crystal & symmetry & functional & result \\
\hline
cubic ThN(100)/fcc Cu(100) stack & - & r2SCAN+rVV10 & work of separation 2.42 J/m²; shortest distance across 3.20 Å; contact potential -2.07 eV \\
Ga$_3$Co$_2$Fe$_3$ & R3m & r²SCAN & strain at the best simple match to GaAs(111) that keeps its symmetry 2.0 % \\